Computed values

CCHCHCHCHCC adsorbed on Al/Cu-terminated θ-CuAl2(101) by r2SCAN+rVV10//rev-vdW-DF2 (remark: the same calculation in rev-vdW-DF2 missed its lab check) => formation energy (against CH4(g) and H2(g)) 11.22 eV
a regular O atom (as a self-trapping site) near the interface of amorphous HfO2 on amorphous InGaZn4O7, 3.7 Å into the amorphous HfO2 from interface 1, at a site bonded to 2 Hf by HSE06 (remark: one site in one model; a metastable level; this method missed its lab check; includes rebonding) => mass-weighted displacement ΔQ between the charge states (+2/+1) 9.2 amu^½ Å
amorphous oxide of In and Ga in the atomic ratio 1:2, In atom (bonded to 6 O at 2.08 to 2.39 Å), defect-free, quenched sample 3 by LAK on r2SCAN geometries (remark: such values missed their lab check, which had only other elements; a learned potential made the glass) => quadrupole coupling C_Q of ¹¹⁵In -119 MHz
O vacancy decorated with 2 H atoms in the interfacial region of HfO2 on Ge(001), 0.4 Å into the amorphous HfO2 from interface 1, the upper (001) face of Ge against HfO2 by r2SCAN (remark: one site in one model; one charge is only metastable; the passivant doesn't stay bonded at the defect; an unsure charge correction; the same calculation in HSE06 missed its lab check) => transition level above valence band of Ge (+3/+2) -0.44 eV